Calculated properties

We ran r2SCAN on a substitutional Si impurity at the Bi site (site 2 of 3) in a sheet of In2SbBi (site fraction 1/6) (remark: doubtful) and found that its electron work function is 4.87 eV. We ran HSE06@PBE on a Rb4HCl3(110) slab in P4/mmm, No. 123 (thickness t = 9.7 Å) and found that its ionization energy is 4.59 eV. We ran PBE on a two-dimensional structure of ordered ZrSe1.5S0.5 and found that its E_vac − E_CBM is 5.20 eV. In the lab, Rb3Sb (cubic) shows an electron affinity of 1.2 eV (p-type photocathode). When a Na3As-type rubidium antimonide(0001) slab (thickness t = 22.3 Å) is calculated with PW91, the E_vac − E_CBM is 0.85 eV.